Computed values

Q: What does GGA-PBEsol give for TiMoN (I41md) (remark: doubtful)?
A: The B$_{0}$ is 190 GPa.